Calculated properties

We ran r2SCAN+rVV10 on a single W adatom on Mo(110) with Ni in a quarter of its top layer (remark: the added element's arrangement is assumed) and found that its shortest adatom–Mo bond length at the saddle point of the hop with the lowest activation energy is 2.28 Å, its Δz from the clean surface's topmost atom, at the saddle point of the hop with the lowest activation energy is 1.78 Å, its q_Bader at the saddle point of the easiest hop is -0.14 e and its magnitude of the adatom's Hirshfeld magnetic moment (spin only) at the easiest hop's transition state is 0.00 μ_B.